{"compound": "oxygen vacancy near the a-Al2O3/a-InGaZn4O7 interface", "system": "2.1 Å into the amorphous Al2O3 from interface 2, total charge +2, reaction: H in the O vacancy + H on a nearby anion → the vacancy + H2", "method": "HSE06 + transition-state theory with a kT/h prefactor", "remark": "one path at one site in one model; the products have a lower arrangement; not checked against measurements", "log10 of the zero-point-corrected reverse rate per second (at 125 °C)": 9.7, "log10 of the zero-point-corrected reverse rate per second (at 400 °C)": 11.2}
{"compound": "N-Si2 dangling bond near the polar Al0.25Ga0.75N/Si3N4 interfaces", "system": "3.3 Å into the amorphous Si3N4 from interface 2, the N face, (000-1), of Al0.25Ga0.75N against Si3N4, total charge 0, reaction: N• + H2 → N-H + H", "method": "r2SCAN+rVV10 + transition-state theory with a kT/h prefactor", "remark": "one path at one site in one model; the released atom ends up bonded, not free; more than one step, with one saddle converged; not checked against measurements", "log10 of the zero-point-corrected reverse rate per second (at 125 °C)": -5.5, "log10 of the zero-point-corrected reverse rate per second (at 400 °C)": 2.2}
{"compound": "a regular Si-N bond near the interface of Si3N4 on Si(001)", "system": "0.5 Å into the Si from interface 1, total charge 0, reaction: Si-N + H2O → Si-OH + H-N", "method": "r2SCAN+rVV10 + transition-state theory with a kT/h prefactor", "remark": "one path at one site in one model; not checked against measurements", "log10 of the zero-point-corrected reverse rate per second (at 125 °C)": 5.2, "log10 of the zero-point-corrected reverse rate per second (at 400 °C)": 8.6}
{"compound": "Si_3≡C• defect near the interface of SiO2 on the polar faces of 4H-SiC", "system": "0.8 Å into the 4H-SiC from interface 2, the C face, (000-1), of 4H-SiC against SiO2, total charge 0, reaction: C• + H2 → C-H + H", "method": "RPBE + transition-state theory with a kT/h prefactor", "remark": "one path at one site in one model; the H2 is bound to the site; the released atom ends up bonded, not free; no saddle lies above both ends; the same calculation in HSE06 missed its lab check", "log10 of the zero-point-corrected reverse rate per second (at 125 °C)": 4.0, "log10 of the zero-point-corrected reverse rate per second (at 400 °C)": 7.9}